Cd2HgS3 (P3m1); PBEsol (remark: without LO-TO splitting); top zone-centre optical mode: 290 1/cm